Calculations on LiGe10MoTe8Se4 in Cm with r²SCAN+rVV10 yield a largest atomic moment of 2.06 μB, a magnetisation of 0.00 T and a lead of parallel spins over the best other order of -5 meV per magnetic atom.
With r²SCAN+U, we obtain for CoV3O9 in C2/c a density of 3.03 g/cm³ and an energy above competing phases of 35 meV/atom.
With DFT-r2SCAN, we obtain for Ni3Cu2Al5 in P4/mmm a density of 5.98 g/cm³, an energy above competing phases of 16 meV/atom, a cohesive energy of 4.48 eV/atom and a states at Fermi level of 0.25 per eV per atom.
With DFT-HSE06, we obtain for Li2Tl3AgIn6Se12 in Cm a theoretical band gap with spin-orbit coupling of 1.04 eV.